DFT results

| compound | space group | theory | remark | result |
|---|---|---|---|---|
| GaAu2Zr | Fm-3m | MS-PBEl | - | theoretical band-gap energy 0.0 eV |
| TlCsGeCl5Br | Imm2 | HSE06 hybrid DFT | without LO-TO splitting | maximum zone-center phonon frequency (no LO-TO splitting) 308 cm-1 |